{"compound": "Mn3GaVSe8", "space_group": "R3m", "system": "+0.5% biaxial strain in the (0001) plane", "method": "HSE06", "remark": "doubtful", "largest spin moment on one atom [μB]": 3.516}